DFT results

According to HSE06 ΔSCF on r2SCAN+rVV10 geometries, a C atom (in C3H9Si; bonded to 3 H and Si; C-Si 1.88 Å) of reacted SiHMe3 (split into C3H9Si (on Hf and O) and H (on Hf)) on bare m-HfO$_{2}$(001) surface (areal coverage of 0.95 per square nanometer) (remark: not checked against measurements; the surface is metastable, as it has a lower form; other products may be lower) has a core-level C 1s binding-energy shift (relative to C bonded to 3 H and Si in gaseous SiHMe3) of 0.07 eV.